First-principles data

## hydroxylated monoclinic HfO2(-111), with 2.3 terminal OH and 2.3 bridging OH per nm², band of the Hf-O stretch of O bonded to Hf and Ta (mixed with the antisymmetric Hf-O stretch of O bonded to three Hf and Ta; one mode per cell) at the reacting site after the step O-H* + TaCl5 → O-TaCl4* + HCl, 1.3 nm² cell
rev-vdW-DF2 results
remark: not checked against measurements; the product may have lower forms
infrared intensity (per cell, field normal to the surface): 4.2 km/mol

## amorphous InGaZnO₄ with 6.9 OH/nm², band of the bend of OH bonded to Ga and In (mixed with the Si-O stretch of O bonded to Ga and Si; one mode per cell) at the reacting site after the step O-H* + O-SiH3* → (O)2SiH2* + H2 (earlier: SiH3(NiPr2) binds at O-H and loses NiPr2 as HNiPr2), 1.2 nm² cell
PBEsol results
remark: not checked against measurements; one small patch, and a learned potential made the glass; the product may have lower forms
infrared intensity (per cell, field normal to the surface): 25 km/mol

## SiO₂(101) (α-cristobalite, 4.9 single silanols/nm²), band of the rock of CH3 bonded to N (mixed with the N-C stretch of CH3 bonded to N; antisymmetric deformation of CH3 bonded to N; the highest in wavenumber of 3 such; one mode per cell) at the reacting site after the step O-Hf(C5H5)(NMe2)2* → O-HfH(C5H5)(NMe2)* + MeN=CH2 (earlier: HfCp(NMe2)3 binds at O-H and loses NMe2 as HNMe2), 1.6 nm² cell
r2SCAN+rVV10 results
remark: not checked against measurements; the product may have lower forms
infrared intensity (per cell, field normal to the surface): 7.1 km/mol

## β-Si3N4(0001) with 6.0 NH2 and 6.0 NH per nm², band of the symmetric N-H stretch of NH2 bonded to Si (one mode per cell) at the reacting site after the step Ru(chd)(CO)3 → Ru(chd)(CO)2* + CO (chd = 1,3-cyclohexadiene), 1.5 nm² cell
PBEsol results
remark: not checked against measurements; the product may have lower forms
infrared intensity (per cell, field normal to the surface): 0.5 km/mol

## AlN(0001) surface with 75% of the surface Al sites terminated by OH and 25% by H₂O, band of the Al-O stretch of OH2 bonded to Al (mixed with the motion of the slab's own bonds; 3 modes per cell), 1.0 nm² cell
r2SCAN+rVV10 results
remark: not checked against measurements; the slab has an unscreened polarization field; noisy force constants
infrared intensity (per cell, field normal to the surface): 9.5 km/mol

## hydroxylated α-Al₂O₃(0001) surface with 15.3 bridging OH groups per nm², band of the bend of CH bonded to two C and Ru (mixed with the C-C stretch of CH bonded to two C and Ru; the highest in wavenumber of 5 such; 2 modes per cell) at the reacting site after the step O-H* + RuCp2 → O-Ru(C5H5)* + CpH, 1.4 nm² cell
PBEsol results
remark: not checked against measurements; the product may have lower forms
infrared intensity (per cell, field normal to the surface): 0.1 km/mol

## GaN(10-10), with one NH2 on each top Ga and one H on each top N, band of the antisymmetric Ga-N stretch of NH bonded to three Ga (mixed with the Ga-N stretch of NH2 bonded to Ga; 11 modes per cell), 1.0 nm² cell
r2SCAN+rVV10 results
remark: not checked against measurements; less sure, as it couples to atoms that were held
infrared intensity (per cell, field normal to the surface): 3.4 km/mol

## Si (001) (2×1 phase, H-capped elsewhere), band of the symmetric C-H stretch of CH3 bonded to Si (one mode per cell) at the reacting site after the step SiH3CH3(g) → SiH3* + CH3* (at the two atoms of one dimer (bare Si and bare Si)), 2.4 nm² cell
r2SCAN+rVV10 results
remark: not checked against measurements; the product may have lower forms
infrared intensity (per cell, field normal to the surface): 1.8 km/mol

## pristine Mo(110) slab, band of the C-H stretch of CH3 bonded to Mo and Si (the lower in wavenumber of 2 such; 2 modes per cell) at the reacting site before the step Cl* + SiMe3* → SiMe3Cl (earlier: SiMe3Cl dissociates at its bond to Cl), 1.1 nm² cell
PBEsol results
remark: not checked against measurements
infrared intensity (per cell, field normal to the surface): 0.7 km/mol

## pristine Ir(111) slab, band of the antisymmetric deformation of CH3 bonded to C (4 modes per cell) at the reacting site after the step ZnEt* → Zn* + Et* (earlier: ZnEt2 dissociates at its bond to Et), 1.0 nm² cell
rev-vdW-DF2 results
remark: not checked against measurements; the product may have lower forms
infrared intensity (per cell, field normal to the surface): 2.7 km/mol

## bare GaAs(110), band of the rock of CH3 bonded to N (the lower in wavenumber of 2 such; 3 modes per cell) at the reacting site after the step SiMe3(NMe2) → SiMe3* + NMe2*, 1.4 nm² cell
PBEsol results
remark: not checked against measurements; the product may have lower forms
infrared intensity (per cell, field normal to the surface): 2.1 km/mol

## pristine Cu(111) slab, band of the antisymmetric C-H stretch of CH3 bonded to N (2 modes per cell) at the reacting site after the step SiMe3(NMe2) → SiMe3* + NMe2*, 0.9 nm² cell
r2SCAN+rVV10 results
remark: not checked against measurements; the product may have lower forms
infrared intensity (per cell, field normal to the surface): 3.3 km/mol